With r2SCAN, we obtain for Ta3Mo3C (Cm) a heat of formation of -0.32 eV atom⁻¹.
Calculations on Ga2MgO6Ti (P2/c) with r²SCAN+rVV10 yield a heat of formation of -2.71 eV atom⁻¹.
With r²SCAN+U, we obtain for V2SiO4 (Pnma) a B0 of 143 GPa.
With LDA, we obtain for Ti5Sn (P-3m1) a net magnetization of 0.00 μB per atom.